Calculated properties

wurtzite AlN [P63mc], Ge on Al's site next to interstitial N, charge +1, spin 1/2, about Cs symmetry, nucleus: Ge with 4 N at 1.83 to 1.86 Å, part of the defect, 1.83 Å from the atom with the most spin
functional: DFT-HSE06
quadrupole coupling eQVzz/h of ⁷³Ge: -20.3 MHz
field-gradient asymmetry η: 0.54
net spin on the atom (in its Voronoi cell): -0.005 electrons
net s spin on the atom (in its PAW sphere): -0.004 electrons
net p spin on the atom (in its PAW sphere): -0.010 electrons
net d spin on the atom (in its PAW sphere): 0.005 electrons

aqueous cleavage of the Ge-Ge bond of Ge(OGeH3)(GeH3)2-GeH3 (a cluster model of germanium under its native oxide) by F⁻, with 3 extra water molecules treated explicitly, 1 mol L⁻¹ etchant, direct pathway involving no adduct
functional: LC-ωPBE-D3(BJ)/SMD//B3LYP-D4
remark: this method missed its lab check; the change with temperature is unreliable; ωB97M-V's barriers for Ge and SiGe are far above those from measured etch rates
log10 of the Eyring rate per bond in s⁻¹ (80 °C, 1 mol/L of etchant): -11.4

baddeleyite (zirconia), Ga atom occupying a Zr lattice site, charge +2, spin 3/2, about C1 symmetry, nucleus: Zr with 7 O at 2.02 to 2.29 Å, 2.29 Å from the atom with the most spin
functional: DFT-HSE06
remark: a lower, rearranged state exists; the isotropic part is numerically unsure by about 3 MHz; the isotropic part lacks core polarization
isotropic ⁹¹Zr hyperfine coupling a: 6.13 MHz

gaseous GeF2(NH2), name: amidodifluorogermanium
functional: binary-encounter-Bethe (BEB) theory on G0W0 levels//ωB97X-D3(BJ)
remark: not checked against measurements
total electron-impact ionization cross section at 70 eV: 7.72 Å²
total electron-impact ionization cross section at 100 eV: 7.89 Å²
total electron-impact ionization cross section at 200 eV: 6.76 Å²
total electron-impact ionization cross section at 500 eV: 4.23 Å²
total electron-impact ionization cross section at 1000 eV: 2.63 Å²

silicon (Si), Au on a lattice site adjacent to Mn in an interstitial position, energetically preferred configuration in each charge state
functional: DFT-HSE06
lowest principal value of the elastic dipole (positive if it expands the crystal) (charge 0): 2.1 eV
middle principal value of the elastic dipole (positive if it expands the crystal) (charge 0): 9.3 eV
highest principal value of the elastic dipole (positive if it expands the crystal) (charge 0): 11.3 eV

bulk AlF3 [R-3c], etch reaction AlF3(s) + 2 CH3COOH(g) → AlF(CH3COO)2(g) + 2 HF(g)
functional: ωB97M-V//r2SCAN+rVV10
remark: only r2SCAN+rVV10 has a lab check's verdict
overall reaction energy per atom removed: 2.83 eV

an O dangling bond (backed by two Hf) with added H near the interface of amorphous HfO2 on monolayer WS2, 1.2 Å into the amorphous HfO2 from interface 1
functional: r2SCAN+rVV10
remark: one site in one model; this method missed its lab check
O-H bond length (charge state 0): 0.965 Å
harmonic O-H stretch wavenumber (charge state 0): 3754 cm-1
anharmonic O-H stretch wavenumber (charge state 0): 3576 cm-1
harmonic O-D stretch wavenumber (charge state 0): 2733 cm-1
anharmonic O-D stretch wavenumber (charge state 0): 2638 cm-1

Hf(NH)F3* → Hf(NH)F2* + F* on Hf/N-terminated HfN(100)
functional: r2SCAN+rVV10//rev-vdW-DF2
remark: this method puts whole depositions too far uphill
reaction energy (each species adsorbed separately): 0.77 eV

Ge(100)-(2×1) with coadsorbed SH and H (one pair per dimer, all SH along one edge of the dimer row), band of the Si-S stretch of S bonded to Ge and Si (one mode per cell) at the reacting site after the step S-H* + SiMe3(NMe2) → S-SiMe3* + HNMe2, slab model with a cell area of 1.3 nm²
functional: r2SCAN+rVV10
remark: the product may have lower forms
harmonic wavenumber: 452 cm-1
harmonic wavenumber with D in place of H: 439 cm-1

Hf0.5Zr0.5O2:(Sc,H) in the polar Pca2₁ phase, 3.12% cation-site Sc and 1.56% anion-site H, unstressed, a single quasi-random Zr16Hf15ScO63H supercell, uniform P reversal in which polar and spacer layers trade places
functional: r2SCAN+rVV10
remark: not checked against measurements; another path to the same state is lower
switching barrier: 103.0 meV per formula unit

tungsten (W), Ta–vacancy pair, minimum-energy geometry along the jump path
functional: DFT-PBEsol
remark: this method missed its lab check
relaxation volume: -3.9 Å³

H-terminated Si0.5Ge0.5(100)-(2×1), one H per dimer atom, with Cl replacing H at 3.3 nm⁻², recoil ejection of SiCl from the surface, E_kick = 9.558 eV away from the surface along its normal, on SiCl as a whole, single run, 2 Si-Si and 1 Si-Ge anchoring bonds, Si 2.00 Å below the topmost atom, 1.22 nm² cell, 0 K
functional: r2SCAN molecular dynamics
kinetic energy of the SiCl along the normal (at 9.69 fs): 8.62 eV
kinetic energy of the SiCl along the normal (at 20.1 fs): 6.60 eV
kinetic energy of the SiCl along the normal (at 33.47 fs): 4.33 eV
kinetic energy of the SiCl along the normal (at 48.68 fs): 3.08 eV
kinetic energy of the SiCl along the normal (at 64.08 fs): 2.38 eV
kinetic energy of the SiCl along the normal (at 86.08 fs): 1.67 eV